{"formula": "tetragonal Ti2CuSb3", "sg": "P-4m2, No. 115", "xc": "DFT (r2SCAN)", "ΔEf [eV/atom]": -0.33}
{"formula": "tetragonal TcFe5Al4", "sg": "P4/mmm, No. 123", "xc": "DFT (r2SCAN)", "ΔEf [eV/atom]": -0.17}